Calculations on Mn₈B₃C in P422, #89 with DFT-r2SCAN (remark: doubtful: the cell and its end members may not have kept one structure) yield a mixing energy relative to Mn₂B and Mn₂C in the I4/mcm structure of 41.75 meV per atom.
Calculations on Mn4BC in I422 with DFT-PBEsol (remark: doubtful: the cell and its end members may not have kept one structure) yield a mixing energy relative to Mn₂B and Mn₂C in the I4/mcm structure of 18.16 meV per atom.